Simulation summary

GGA-PBEsol run on SrBi2O6 [P-31m], (11-20) surface, 11.1 Å film finished: ionisation energy = 6.97 eV
rev-vdW-DF2 run on SnPb₃O₄ [I4mm], isolated sheet, 2 layers thick (remark: doubtful) finished: electron affinity χ = 2.27 eV
WC run on Cu₆Zn [R3̄m] finished: computed band-gap energy = 0.00 eV
LDA run on CuPt-ordered InAlP2 [R3m], (11-20) surface, 6.0 Å film finished: ionisation energy = 5.65 eV
GGA-PBE run on (101̄0)-oriented MgAl surface [R3̄m], film 4.4 angstroms in thickness (remark: doubtful) finished: density of states N(E) averaged over approximately EF ± 0.2 eV = 0.478 states/eV per atom
rSCAN run on Si5C, (11-20) film, about 7 Å thick ({110} on the underlying cubic axes), with Sn for the outermost Si finished: density of states N(E) averaged over approximately EF ± 0.2 eV = 0.184 states/eV per atom
GGA-PBE run on lead metagermanate [R3c], neutral lead monovacancy, supercell size: 30 atoms finished: mean outward displacement of first-shell atoms from the defect site = 0.044 Å, largest displacement of a host atom = 0.739 Å
GGA-PBEsol run on (112̄0)-oriented tungsten phosphide surface [P6̄m2], film 8.0 angstroms in thickness finished: mean nearest-neighbour (NN) spacing = 2.416 Å, film thickness (nucleus to nucleus) = 6.797 Å, min. internuclear distance = 2.378 Å
r²SCAN run on (1 0 0)-oriented LaZnSbO surface [P4/nmm], film 4.2 angstroms in thickness finished: surface energy per unit area = 0.66 J/m²
HSE run on lead tetrafluorostannate [C222₁], aluminum-for-tin substitution, site fraction 1/4 finished: computed largest Eg near the Fermi energy = 2.904 eV, computed energy gap between occupied and unoccupied states = 0.607 eV, highest spin moment of any atom = 0.161 Bohr magnetons; vs experimental value: undoped PbSnF4 (fluorite, Fm-3m): band gap = 3.5 eV (quenched to room temperature)
GGA-PBEsol run on Sb₂POCl [P4/nmm] finished: lattice constant a = 3.879 Å, length of lattice vector c = 13.62 Å, volumetric mass density = 5.282 g/cm³, mean nearest-neighbour (NN) spacing = 2.548 Å, min. internuclear distance = 2.265 Å
LDA run on copper, (110)-oriented slab, ~10 Å thick, outermost Cu replaced by Fe (remark: doubtful) finished: density of states N(E) averaged over approximately EF ± 0.2 eV = 0.680 states/eV per atom
GGA-PBEsol run on MgZn5O6 [P31m] finished: lattice constant a = 5.609 Å, length of lattice vector c = 5.201 Å, volumetric mass density = 5.241 g/cm³, mean nearest-neighbour (NN) spacing = 1.970 Å, min. internuclear distance = 1.966 Å
PBE+D3(BJ) run on skippenite (Bi₂Se₂Te), arsenic-for-tellurium substitution, site fraction 1/7 finished: substitution energy E_sub = 1.22 eV
LDA run on (0 0 1)-oriented palladium diselenide surface [Pa3̄], film 6.1 angstroms in thickness finished: surface energy per unit area = 0.43 J/m²
r²SCAN run on Al4As3P [P-43m] finished: V/N = 22.2 Å^3/atom